Calculated properties

We ran r2SCAN+U on tetragonal CrScO4 [I4_1/amd] and found that its shear modulus of elasticity is 50 GPa and its E is 137 GPa.

We ran r2SCAN+U on monoclinic Ni3Zn4Cd2Mg12O21 [Cm] and found that its formation enthalpy is -2.33 eV/atom.

When monoclinic Hf3N [P2_1/m] is calculated with DFT (r2SCAN), the magnetization M is 0.00 Bohr magnetons per atom.

When tetragonal Mn2BaSbP [I4mm] is calculated with r2SCANh, the maximum local magnetic moment is 4.11 μB and the saturation magnetic polarisation Js is 0.00 T.

When monoclinic Ni2Cu3AgGe2S8 [P2] is calculated with DFT (r2SCAN), the ferromagnetic stabilization energy relative to the lowest competing magnetic order is -24 meV per magnetic atom.

We ran DFT (r2SCAN) on monoclinic RuCu2O5 [P2/m] and found that its magnetization M is 0.00 Bohr magnetons per atom.

We ran DFT (r2SCAN) on orthorhombic Ir2RuRe [Cmcm] and found that its average volume per atom is 14.1 Å3/atom.

We ran DFT (r2SCAN) on monoclinic GaCu3O6 [P2_1/c] and found that its calculated minimum direct band gap is 0.80 eV.

When orthorhombic BiAgCa [Pnma] is calculated with r2SCAN+rVV10, the shear modulus of elasticity is 25 GPa and the E is 65 GPa.

When alpha-Bi2O3 [P21/c] is calculated with r2SCAN+rVV10, the formation enthalpy is -1.35 eV/atom. In experiments on it, the formation enthalpy is -1.199 eV/atom (298 K).

When NiAs2S4 [P21/c] is calculated with r2SCAN+rVV10, the formation enthalpy is -0.15 eV/atom.

We ran r2SCAN+rVV10 on orthorhombic AlCuBi2S5 [Pnma] and found that its magnetization M is 0.00 Bohr magnetons per atom.